Within DFT-PBE, CdGeNBi (P3m1) is found to have a density of states within about 0.2 eV of the Fermi level of 0.162 states/eV per atom and a mean Fermi velocity of 3.420 10⁵ m/s.
Mg2CuGeO4 (Cm) (-1.5% uniaxial strain along [001]) was studied in r²SCAN+rVV10, where its density of states within about 0.2 eV of the Fermi level equals 0.300 states/eV per atom.
In$_{2}$AuBi (F$\bar{4}$3m) (on the lattice of Li2AuBi) was studied in DFT-r2SCAN, where its density of states within about 0.2 eV of the Fermi level equals 0.400 states/eV per atom.
Within DFT-PBE, NbReGe$_{2}$Si$_{2}$ (Cm) (-1% biaxial strain in the (001) plane) is found to have a density of states within about 0.2 eV of the Fermi level of 0.229 states/eV per atom.